Crystal	Space group	System	Functional	Remark	Result
bare cubic bixbyite In2O3(111)	-	band of the Hf-O stretch of O bonded to Hf and two In (one mode per cell) at the reacting site after the step HfCl4 → HfCl3* + Cl*, computational cell 1.8 nm² in area	r2SCAN+rVV10	such values missed their lab check in r2SCAN+rVV10; the product may have lower forms	ν̃_harm 590 1/cm
Cu(111)/wz-ZnO(0001)/Cu(111) heterostructure under short-circuit conditions	-	single-domain film of 8 cation layers, abrupt interfaces, fcc-Cu coherently strained to the film	PBEsol on r2SCAN+rVV10 geometries	not checked against measurements; sensitive to the k-mesh; a band edge is near the Fermi level in r2SCAN+rVV10, so carriers may spill into the film	out-of-plane electric field in the film (negative when opposite to the polarization) 2.2 MV/cm
fragmentation of surface-bound Al(CH3)3 into Al(CH3)2 and CH3 adsorbates on Al-terminated Al3Ti(110) after preadsorption of 15.0 × 10¹⁴ F atoms/cm²	-	slab area 1.4 × 10⁻¹⁴ cm² per cell	rev-vdW-DF2	this method puts whole depositions too far uphill; the surface itself rearranges; the layer rearranges into a lower form than its reference; the layer has a lower arrangement that the search missed; may include a further rebuilding of the surface	energy of reaction with all species adsorbed separately -1.58 eV
rhombohedral BaTiO3	R3m	Si on O's site	HSE06	this charge state isn't settled	nearest-neighbour Si–O distance, charge state +6 1.67 Å; off-centre displacement of the Si atom at charge +6 1.97 Å; nearest-neighbour Si–O distance, charge state +4 1.63 Å; off-centre displacement of the Si atom at charge +4 1.57 Å; nearest-neighbour Si–O distance, charge state +2 1.70 Å; off-centre displacement of the Si atom at charge +2 1.06 Å
antimony- and nitrogen-doped TiO2 anatase (1 Sb in place of titanium and 1 N in place of oxygen in 16 formula units)	-	most favorable arrangement found, cell and ions relaxed, space group Pm, axes referred to ideal anatase, a ≤ b	PBEsol on r2SCAN+rVV10 geometries	not checked against measurements	average BEC of O along a -3.21 e; mean O BEC along b -3.13 e; average c-axis Born charge of oxygen -2.80 e; average BEC of N along a -1.40 e; mean N BEC along b -4.48 e; average c-axis Born charge of nitrogen -3.47 e
Si(100)-(2×1):H,NH2 (one of each per dimer, NH2 at the same end of every dimer in a row)	-	band of the antisymmetric C-H stretch of CH3 bonded to N (the lower in wavenumber of 2 such; 3 modes per cell) at the reacting site after the step N-H* + Hf(NEtMe)4 → N-Hf(NEtMe)3* + HNEtMe, computational cell 1.2 nm² in area	PBEsol	the product may have lower forms	harmonic freq. (intensity-weighted avg.) 2900 1/cm
amorphous indium-gallium oxide (1:5 In:Ga)	-	O atom (bonded to 3 Ga; to 1 In and 3 Ga without the defect; 2.37 Å from the defect) at an O vacancy (charge +2; the missing O was bonded to 1 In and 2 Ga; nearest metals Ga at 1.7 Å, Ga at 2.3 Å, In at 2.5 Å, Ga at 3.0 Å and Ga at 3.2 Å)	r²SCAN	such values missed their lab check; a learned potential made the glass	electric quadrupole coupling constant C_Q of the O-17 nucleus 5.64 MHz; quadrupolar asymmetry 0.37
slab of Al0.25Ga0.75N with Si3N4-covered polar faces	-	Al atom (bonded to 3 N at 1.76 to 1.89 Å; 2.2 Å from the defect's centre; 1.0 Å into the Al0.25Ga0.75N from the interface at the N face (000-1) of Al0.25Ga0.75N) at an N vacancy (charge +3; 3.3 Å into the Al0.25Ga0.75N from the interface at the N face (000-1) of Al0.25Ga0.75N) in a stack	HSE06 ΔSCF	atoms' shifts narrowly missed their lab check; one small model of the interface; the frozen core made Al's shifts 12% off in test molecules; not converged with the cell's size	defect-induced shift in the Al 2p binding energy of the same atom 1.20 eV